Compound; Symmetry; System; experimental value; Method; Remark; Result
wurtzite CdSe; P63mc; -; band gap 1.7 eV (hexagonal); HSE; -; "calculated widest gap near the Fermi level 1.645 eV; calculated gap between filled and empty levels 1.645 eV"
Al2NiPd; P2_1, no. 4; -; -; r²SCAN; -; "density 6.859 g/cm³; mean distance to the nearest neighbour 2.451 Å; mean distance from Pd to its 7 nearest neighbours 2.553 Å; mean distance from Ni to its 7 nearest neighbours 2.520 Å"
Bi2I2SSe; Pm, no. 6; 2D slab, 3 monolayers; -; HSE06+D3; doubtful; ionization potential 6.31 eV
RuSeTe; P2_13, no. 198; (0 0 1) slab, 9.2 Å thick film; -; GGA-PBEsol; -; ionization potential 4.85 eV
LaY3Te4; Cmmm; neutral La-on-Y antisite (site 1 of 2), 32-atom cell; -; r²SCAN; -; density of states within about 0.4 eV of the Fermi level 0.612 states/eV per atom
HfN2Zn; R-3m, no. 166; (11-20) slab, 5.0 Å thick film; -; vdW-DF3-opt1; doubtful: it includes the strain energy of another functional's geometry; surface energy 1.73 J/m2
Al16Pt7Ti6; Fm-3m, no. 225; Al-site Ga (Ga_Al) (13-fold site), 1 out of 16; -; r²SCAN; -; density of states within about 0.4 eV of the Fermi level 0.290 states/eV per atom
β-HNSr; -; (1 1 0) slab, 10.4 Å thick film; -; vdW-DF-cx; -; calculated band gap 1.17 eV
Al3Cu; R-3m, no. 166; -; -; r²SCAN; -; density of states within about 0.4 eV of the Fermi level 0.361 states/eV per atom
β-CNb2; P-31m, no. 162; Nb-site Si (Si_Nb), 1 out of 18; -; HSE; -; density of states within about 0.4 eV of the Fermi level 0.324 states/eV per atom
ordered Ge0.5Si0.5O2; P-42_1m, no. 113; neutral Si vacancy (V_Si), 24-atom supercell, referenced to the pure elements; -; LAK; doubtful: it includes the strain energy of another functional's geometry; formation energy 14.95 eV
Br2Cl4Rb2Ti; I4/mmm, no. 139; (1 0 1) slab, 11.7 Å thick film; -; HISS; -; electron affinity 3.97 eV
AlMo3Nb3Pt; R3, no. 146; Al-site Hg (Hg_Al), 1 out of 4; -; GGA-PBEsol; -; substitution energy 1.46 eV
BaF6Re; R-3m, no. 166; (11-20) slab, 7.5 Å thick film; -; GGA-PBEsol; -; surface energy 0.19 J/m2
rhombohedral LaNiO3; -; -; -; TASK; -; magnetic moment 0.20 μB/atom
Ge5Si; P-62m, no. 189; (10-10) slab, H-terminated 11.9 Å slab; -; r²SCAN; -; electron affinity 3.40 eV
SrCaPd4Sn2; P-6m2; Ga substituting for Sn, 1 in 8; -; GGA-PBEsol; -; density of states within about 0.4 eV of the Fermi level 0.482 states/eV per atom
MoSe2Te6W3; P3m1, no. 156; neutral Se vacancy (V_Se) (site 1 of 2), cell size N_atoms = 36; -; RS-DDH; -; "calculated widest gap near the Fermi level 0.535 eV; calculated gap between filled and empty levels 0.535 eV"
Fe2MnNi; P-6m2, no. 187; neutral Mn vacancy (V_Mn), cell size N_atoms = 36; -; PBEsol+DMFT; -; "largest lasting moment of a d shell in the paramagnet 3.275 μB; largest instantaneous moment of a d shell 3.515 μB"
Pb2SrTe3; P-3m1, no. 164; (11-20) slab, 4.6 Å thick film; -; sX-LDA; doubtful: it includes the strain energy of another functional's geometry; surface energy 0.36 J/m2
Ta2Fe3Co; P63/mmc; (10-10) surface, 12.2 Å film; -; DFT-LDA; -; "density of states within about 0.2 eV of the Fermi level 1.478 states/eV per atom; spin polarisation near the Fermi level -13.85 %; largest spin moment on one atom 2.477 μB"
LaMg2Zn2; -; (100) thin film, slab thickness of about 9 Å, indexed in the ordered cell, La atoms nearest the surface replaced with Y; -; r²SCAN; -; density of states within about 0.2 eV of the Fermi level 0.673 states/eV per atom
KTe2Tl; I4/mcm, no. 140; Tl-site Pb (Pb_Tl), 1 out of 8; -; r²SCAN; doubtful; "net spin moment of the cell 0.500 μB; largest spin moment on one atom 0.065 μB"
Pd2Pt9Zn; P4/mmm, no. 123; neutral Pt vacancy (V_Pt) (site 3 of 4), 48-atom supercell, referenced to the pure elements; -; SevenNet-l3i5 (machine-learned potential); -; formation energy 0.91 eV